Compound, System, Theory, Remark, "Polar displacement in the middle of the film as a fraction of the bulk value, along the bulk displacement direction [%]", Absolute in-plane polar displacement of the cations with respect to the anions at mid-film [angstrom], "Polar shift of the cation sublattice against the anion sublattice at the slab center, toward the positive face [angstrom]"
unsupported 8-cation-layer (011) slab cleaved from ferroelectric o-ZrO2 (Pca21), "P along c, adsorption of 1 NH2⁻ on the P+ surface and 1 H⁺ on the P− surface per 38 Å²", r2SCAN+rVV10, not checked against measurements, 107, 0.220, 0.219
unsupported 8-cation-layer (011) slab cleaved from ferroelectric o-HfO2 (Pca21), "P along c, adsorption of 2 OH⁻ on the P+ surface and 2 H⁺ on the P− surface per 37 Å²", r2SCAN+rVV10, not checked against measurements; it may have no barrier to the lower form; only metastable, 193, 0.384, 0.401